Calculated properties

crystal; symmetry; functional; plasma frequency [eV]; Fermi velocity vF (rms) [×10⁵ m/s]; product of resistivity and mean free path [×10⁻¹⁶ Ω m²]; minimum plasma frequency [eV]; maximum Drude plasma frequency [eV]; resistivity–mean free path product along the best axis [×10⁻¹⁶ Ω m²]
zirconium(I) bromide (ZrBr); R3̄m; r²SCAN+rVV10; 0.52; 1.34; 310; 0.08; 0.63; 212
BiTeS; C2/m; r²SCAN+rVV10; 0.78; 4.19; 384; 0.32; 1.19; 193
Ta3NbMn8; P3m1; r2SCAN meta-GGA; 1.91; 1.65; 24.5; 1.72; 2.25; 17.8
Ba₂MgAg₃As₄; P4̄m2; r2SCAN meta-GGA; 3.86; 9.10; 32.7; 0.49; 4.72; 22.0
MnFe₂Rh₉; P4/mmm; r2SCAN meta-GGA; 4.79; 3.59; 8.70; 4.23; 5.05; 7.90
Pt₃AuSn₆; R3̄m; r2SCAN meta-GGA; 4.86; 8.25; 18.4; 3.39; 5.45; 14.8
CrCoIr₂; Pmm2; r2SCAN meta-GGA; 5.25; 4.34; 8.18; 4.38; 6.02; 6.46
TaWMn4; P-3m1; r2SCAN meta-GGA; 1.61; 1.34; 27.8; 1.44; 1.90; 21.5
Ag₂Au₅Ge₂; P1̄; r2SCAN meta-GGA; 4.58; 8.28; 21.0; 3.50; 5.19; 16.5
Ba3Zn4Al2; C2/m; r2SCAN meta-GGA; 3.04; 4.15; 23.5; 1.93; 3.92; 14.8
Sc₂V₄Cu₃C₃; C2/c; r2SCAN meta-GGA; 2.69; 2.09; 15.1; 2.29; 3.01; 12.4
La₂RhCuAs₂O₂; P4̄m2; r2SCAN meta-GGA; 3.56; 4.72; 19.6; 0.49; 4.34; 13.2